[rev-vdW-DF2] bare Si(001) slab with the (2×1) reconstruction, band of the twist of SiH2 bonded to C and Si (mixed with the rock of CH3 bonded to Si; one mode per cell) at the reacting site after the step SiH3CH3(g) → SiH2CH3* + H* (at the two atoms of one dimer (bare Si and bare Si)), 2.4 nm² per periodic cell (remark: the product may have lower forms): harmonic wavenumber = 586 cm-1
[r²SCAN+rVV10] β-Si3N4(0001) functionalized with NH2 at 6.0/nm² and NH at 6.0/nm², band of the antisymmetric C-H stretch of CH3 bonded to C (2 modes per cell) at the reacting site after the step N-H* + Si(nPr)Cl3 → N-Si(nPr)Cl2* + HCl, 1.5 nm² per periodic cell (remark: such values missed their lab check in r2SCAN+rVV10; the product may have lower forms): harmonic wavenumber (intensity-weighted mean) = 3086 cm-1, anharmonic wavenumber (Morse estimate) = 2957 cm-1, harmonic wavenumber with D in place of H = 2285 cm-1
[r²SCAN+rVV10] a-SiO2 surface at a coverage of 4.1 OH/nm², band of the bend of OH bonded to Si (the highest in wavenumber of 3 such; one mode per cell) at the reacting site before the step O-H* + SiH3(NiPr2) → O-SiH3* + HNiPr2, 1.5 nm² per periodic cell (remark: such values missed their lab check in r2SCAN+rVV10; one small patch, and a learned potential made the glass): harmonic wavenumber = 1067 cm-1, harmonic wavenumber with D in place of H = 819 cm-1
[HSE06 at r²SCAN's lattice] baddeleyite-type hafnium(IV) oxide, barium-carbon pair (Ba_Hf–C_O), charge +2, at a 3-fold site of O, C1 symmetry, local vibrational mode: the highest of 3, mainly a stretch of O-C (remark: its lab check passed, but had no case like this; the structure may be metastable in r2SCAN): harmonic wavenumber = 1394 cm-1
[RPBE at r²SCAN's lattice] 4H-carborundum (P63mc, No. 186), nitrogen-oxygen pair (N_i–O_i), 4H polytype, charge +1, Cs symmetry, local vibrational mode: the highest of 5 found about its light atoms: harmonic wavenumber = 1313 cm-1
[GGA-PBEsol] hydroxylated α-Al2O3(0001) surface with 15.3 bridging OH groups per nm², band of the skeletal bend at Al bonded to six O (mixed with the Al-O stretch of OH bonded to two Al and Mo; Al-O stretch of O bonded to two Al and Mo; one mode per cell) at the reacting site after the step O-H* + O-MoF5* → (O)2MoF4* + HF (earlier: MoF6 binds at O-H and loses F as HF), 1.4 nm² per periodic cell (remark: such values missed their lab check in r2SCAN+rVV10; the product may have lower forms; less sure, as it couples to atoms that were held): harmonic wavenumber = 632 cm-1